DFT results

When surface-hydroxylated hexagonal La₂O₃(0001) with a rearranged, OH-bearing structure, after replacement of 5.0 × 10¹⁴ OH/cm² with Br (lateral cell area of 1.20 nm²) is calculated with r2SCAN+rVV10 (remark: a rebuilt layer, which a real surface needn't reach; from a provisional projection), the mean ICOHP per Br-La bond, added Br with 3 La neighbors is -2.11 eV and the ICOBI bond index of the Br–La bonds, averaged over added Br with La coordination number 3 is 0.36.